DFT results

| Compound | Symmetry | Case | Functional | Remark | Result |
|---|---|---|---|---|---|
| Si$_{3}$N$_{4}$ layer on the (001) surface of silicon | - | Si atom (bonded to 1 H at 1.48 Å and 3 Si at 2.31 to 2.34 Å; bonded to the added H; 5.4 Å into the Si from the interface) at a Si vacancy with added 2 H (charge -1; spin moment 1 μB; 4.3 Å into the Si from the interface) in a stack | PBEsol ΔSCF on HSE06 geometries | atoms' shifts narrowly missed their lab check; one small model of the interface; the mean of any spin-split line; the frozen core made Si's shifts 12% too large in test molecules | Si 2p BE shift vs. the same atom without the defect -0.40 eV |
| NbAs | I41md | free-standing 1.77 nm thick (001) film, 12 atomic layers, unlike faces with the top one Nb-terminated, with 8.3 F atoms/nm² adsorbed in an ordered layer on the top face | RPBE on rescaled r2SCAN geometries | this method missed its lab check on elements' work functions | average work function of the top and bottom surfaces 5.27 eV |
| W$_{72}$Si$_{18}$N$_{10}$ in amorphous form | - | melt-quenched, atoms at rest | r2SCAN + Kubo-Greenwood on PBEsol geometries | this method missed its lab check on glasses; a learned potential made the glass | residual electrical resistivity ρ$_{res}$ 164 micro-ohm cm |
| free pair of neutral aluminum and platinum atoms | - | lowest electronic state found, relative to the separate atoms | scalar-relativistic ωB97M-V | not checked against measurements | interaction energy at a separation of 0.25 Å 9509.6 eV; interaction energy at a separation of 0.3 Å 6081.8 eV; interaction energy at a separation of 0.35 Å 4089.5 eV; interaction energy at a separation of 0.4 Å 2853.0 eV; interaction energy at a separation of 0.45 Å 2033.3 eV; interaction energy at a separation of 0.5 Å 1472.4 eV |